Simulation summary

Formula; Symmetry; System; Functional; Result
Al1 Cu7; Fm3̄m; Pb_Al center, 1/4 substitution; r2SCAN meta-GGA; "lattice parameter along the a axis 7.298 Å; average distance from the impurity site to the 12 nearest atoms 2.680 Å; relative variation of the volume per atom 3.063 %"
Mo; -; Sr_Mo center, 1.85% Sr doping; GGA-PBEsol; mean density of states in a window of roughly ±0.4 eV centred on EF 0.651 states/eV per atom